DFT results

Crystal & System & Method & Remark & Result \\
\hline
an isolated pair of neutral Ca and Mo atoms & lowest electronic state found, classical scattering by the repulsive part of the potential, by centre-of-mass energy & scalar-relativistic LDA & not checked against measurements & momentum-transfer cross section (at 100 eV) 3.91 Å²; momentum-transfer cross section (at 300 eV) 2.42 Å²; momentum-transfer cross section (at 1000 eV) 1.30 Å²; momentum-transfer cross section (at 3000 eV) 0.635 Å² \\
oxygen–selenium neutral-atom pair in isolation & lowest-lying state found, classical elastic scattering, repulsive part of the interaction, vs. relative kinetic energy & scalar-relativistic PBE0 & not checked against measurements & momentum-transfer cross section (at 100 eV) 2.49 Å²; momentum-transfer cross section (at 300 eV) 1.50 Å²; momentum-transfer cross section (at 1000 eV) 0.701 Å²; momentum-transfer cross section (at 3000 eV) 0.312 Å² \\
lithium–technetium neutral-atom pair in isolation & lowest-lying state found, classical elastic scattering, repulsive part of the interaction, vs. relative kinetic energy & scalar-relativistic r2SCAN & not checked against measurements & momentum-transfer cross section (at 100 eV) 1.92 Å²; momentum-transfer cross section (at 300 eV) 1.01 Å²; momentum-transfer cross section (at 1000 eV) 0.443 Å²; momentum-transfer cross section (at 3000 eV) 0.170 Å² \\
nickel–ruthenium neutral-atom pair in isolation & lowest-lying state found, classical elastic scattering, repulsive part of the interaction, vs. relative kinetic energy & scalar-relativistic ωB97M-V & not checked against measurements & momentum-transfer cross section (at 100 eV) 3.75 Å²; momentum-transfer cross section (at 300 eV) 2.41 Å²; momentum-transfer cross section (at 1000 eV) 1.38 Å²; momentum-transfer cross section (at 3000 eV) 0.752 Å² \\
an isolated pair of neutral Mg and Ir atoms & lowest electronic state found, classical scattering by the repulsive part of the potential, by centre-of-mass energy & scalar-relativistic r2SCAN & not checked against measurements & momentum-transfer cross section (at 100 eV) 3.75 Å²; momentum-transfer cross section (at 300 eV) 2.30 Å²; momentum-transfer cross section (at 1000 eV) 1.19 Å²; momentum-transfer cross section (at 3000 eV) 0.600 Å² \\
an isolated pair of neutral V and I atoms & lowest electronic state found, classical scattering by the repulsive part of the potential, by centre-of-mass energy & scalar-relativistic Hartree-Fock & not checked against measurements & momentum-transfer cross section (at 100 eV) 4.89 Å²; momentum-transfer cross section (at 300 eV) 2.96 Å²; momentum-transfer cross section (at 1000 eV) 1.50 Å²; momentum-transfer cross section (at 3000 eV) 0.771 Å² \\
cobalt–indium neutral-atom pair in isolation & lowest-lying state found, classical elastic scattering, repulsive part of the interaction, vs. relative kinetic energy & scalar-relativistic r2SCAN & not checked against measurements & momentum-transfer cross section (at 100 eV) 4.34 Å²; momentum-transfer cross section (at 300 eV) 2.71 Å²; momentum-transfer cross section (at 1000 eV) 1.45 Å²; momentum-transfer cross section (at 3000 eV) 0.781 Å² \\
cobalt–barium neutral-atom pair in isolation & lowest-lying state found, classical elastic scattering, repulsive part of the interaction, vs. relative kinetic energy & scalar-relativistic r2SCAN & not checked against measurements & momentum-transfer cross section (at 100 eV) 4.10 Å²; momentum-transfer cross section (at 300 eV) 2.70 Å²; momentum-transfer cross section (at 1000 eV) 1.54 Å²; momentum-transfer cross section (at 3000 eV) 0.816 Å² \\
fluorine–potassium neutral-atom pair in isolation & lowest-lying state found, classical elastic scattering, repulsive part of the interaction, vs. relative kinetic energy & scalar-relativistic CCSD(T) & not checked against measurements & momentum-transfer cross section (at 100 eV) 2.23 Å²; momentum-transfer cross section (at 300 eV) 1.28 Å²; momentum-transfer cross section (at 1000 eV) 0.595 Å²; momentum-transfer cross section (at 3000 eV) 0.237 Å² \\
isolated Na⁰–Na⁰ atom pair & lowest-lying state found, classical elastic scattering, repulsive part of the interaction, vs. relative kinetic energy & scalar-relativistic ωB97M-V & not checked against measurements & momentum-transfer cross section (at 100 eV) 2.30 Å²; momentum-transfer cross section (at 300 eV) 1.17 Å²; momentum-transfer cross section (at 1000 eV) 0.468 Å²; momentum-transfer cross section (at 3000 eV) 0.186 Å² \\
an isolated pair of neutral Al and Ag atoms & lowest electronic state found, classical scattering by the repulsive part of the potential, by centre-of-mass energy & scalar-relativistic Hartree-Fock & not checked against measurements & momentum-transfer cross section (at 100 eV) 3.68 Å²; momentum-transfer cross section (at 300 eV) 2.26 Å²; momentum-transfer cross section (at 1000 eV) 1.12 Å²; momentum-transfer cross section (at 3000 eV) 0.537 Å² \\
arsenic–rubidium neutral-atom pair in isolation & lowest-lying state found, classical elastic scattering, repulsive part of the interaction, vs. relative kinetic energy & scalar-relativistic r2SCAN & not checked against measurements & momentum-transfer cross section (at 100 eV) 4.52 Å²; momentum-transfer cross section (at 300 eV) 2.71 Å²; momentum-transfer cross section (at 1000 eV) 1.45 Å²; momentum-transfer cross section (at 3000 eV) 0.760 Å² \\
an isolated pair of neutral Te and Ir atoms & lowest electronic state found, classical scattering by the repulsive part of the potential, by centre-of-mass energy & scalar-relativistic PBE0 & not checked against measurements & momentum-transfer cross section (at 100 eV) 5.67 Å²; momentum-transfer cross section (at 300 eV) 3.78 Å²; momentum-transfer cross section (at 1000 eV) 2.19 Å²; momentum-transfer cross section (at 3000 eV) 1.23 Å² \\
zinc–technetium neutral-atom pair in isolation & lowest-lying state found, classical elastic scattering, repulsive part of the interaction, vs. relative kinetic energy & scalar-relativistic PBE0 & not checked against measurements & momentum-transfer cross section (at 100 eV) 4.13 Å²; momentum-transfer cross section (at 300 eV) 2.56 Å²; momentum-transfer cross section (at 1000 eV) 1.41 Å²; momentum-transfer cross section (at 3000 eV) 0.770 Å² \\
an isolated pair of neutral F and As atoms & lowest electronic state found, classical scattering by the repulsive part of the potential, by centre-of-mass energy & scalar-relativistic PBE0 & not checked against measurements & momentum-transfer cross section (at 100 eV) 2.55 Å²; momentum-transfer cross section (at 300 eV) 1.55 Å²; momentum-transfer cross section (at 1000 eV) 0.733 Å²; momentum-transfer cross section (at 3000 eV) 0.331 Å² \\
argon–potassium neutral-atom pair in isolation & lowest-lying state found, classical elastic scattering, repulsive part of the interaction, vs. relative kinetic energy & scalar-relativistic ωB97M-V & not checked against measurements & momentum-transfer cross section (at 100 eV) 3.82 Å²; momentum-transfer cross section (at 300 eV) 2.08 Å²; momentum-transfer cross section (at 1000 eV) 0.919 Å²; momentum-transfer cross section (at 3000 eV) 0.395 Å² \\
zinc–silver neutral-atom pair in isolation & lowest-lying state found, classical elastic scattering, repulsive part of the interaction, vs. relative kinetic energy & scalar-relativistic CCSD(T) & not checked against measurements & momentum-transfer cross section (at 100 eV) 4.37 Å² \\
nitrogen–rhodium neutral-atom pair in isolation & lowest-lying state found, classical elastic scattering, repulsive part of the interaction, vs. relative kinetic energy & scalar-relativistic r2SCAN & not checked against measurements & momentum-transfer cross section (at 100 eV) 2.36 Å²; momentum-transfer cross section (at 300 eV) 1.49 Å²; momentum-transfer cross section (at 1000 eV) 0.761 Å²; momentum-transfer cross section (at 3000 eV) 0.340 Å² \\
boron–argon neutral-atom pair in isolation & lowest-lying state found, classical elastic scattering, repulsive part of the interaction, vs. relative kinetic energy & scalar-relativistic PBE0 & not checked against measurements & momentum-transfer cross section (at 100 eV) 2.07 Å²; momentum-transfer cross section (at 300 eV) 1.02 Å²; momentum-transfer cross section (at 1000 eV) 0.393 Å²; momentum-transfer cross section (at 3000 eV) 0.144 Å² \\
oxygen–rhenium neutral-atom pair in isolation & lowest-lying state found, classical elastic scattering, repulsive part of the interaction, vs. relative kinetic energy & scalar-relativistic r2SCAN & not checked against measurements & momentum-transfer cross section (at 100 eV) 2.71 Å²; momentum-transfer cross section (at 300 eV) 1.73 Å²; momentum-transfer cross section (at 1000 eV) 0.923 Å²; momentum-transfer cross section (at 3000 eV) 0.450 Å² \\
strontium–tantalum neutral-atom pair in isolation & lowest-lying state found, classical elastic scattering, repulsive part of the interaction, vs. relative kinetic energy & scalar-relativistic CCSD(T) & not checked against measurements; less sure, as one determinant describes the pair poorly & momentum-transfer cross section (at 100 eV) 5.10 Å²; momentum-transfer cross section (at 300 eV) 3.25 Å²; momentum-transfer cross section (at 1000 eV) 1.83 Å² \\
an isolated pair of neutral Be atoms & lowest electronic state found, classical scattering by the repulsive part of the potential, by centre-of-mass energy & scalar-relativistic r2SCAN & not checked against measurements & momentum-transfer cross section (at 100 eV) 0.811 Å²; momentum-transfer cross section (at 300 eV) 0.325 Å²; momentum-transfer cross section (at 1000 eV) 0.0937 Å²; momentum-transfer cross section (at 3000 eV) 0.0228 Å² \\
iron–silver neutral-atom pair in isolation & lowest-lying state found, classical elastic scattering, repulsive part of the interaction, vs. relative kinetic energy & scalar-relativistic ωB97M-V & not checked against measurements & momentum-transfer cross section (at 100 eV) 4.11 Å²; momentum-transfer cross section (at 300 eV) 2.53 Å²; momentum-transfer cross section (at 1000 eV) 1.39 Å²; momentum-transfer cross section (at 3000 eV) 0.755 Å² \\
an isolated pair of neutral Mn and Sn atoms & lowest electronic state found, classical scattering by the repulsive part of the potential, by centre-of-mass energy & scalar-relativistic LDA & not checked against measurements & momentum-transfer cross section (at 100 eV) 4.42 Å²; momentum-transfer cross section (at 300 eV) 2.73 Å²; momentum-transfer cross section (at 1000 eV) 1.44 Å²; momentum-transfer cross section (at 3000 eV) 0.766 Å² \\